Computed values

When LiCu2SbS4 in I-42m is calculated with r²SCAN+rVV10, the shear modulus is 23 GPa and the Young's modulus is 62 GPa.

We ran r2SCAN meta-GGA on YMnNi4 in F-43m and found that its volume is 13.6 Å³ per atom.

We ran r2SCAN meta-GGA on AgCd2AlTe4 in I-42m and found that its bulk modulus is 43 GPa.

We ran HSE06 hybrid DFT on chalcopyrite ZnGeSb2 and found that its calculated band gap is 0.51 eV.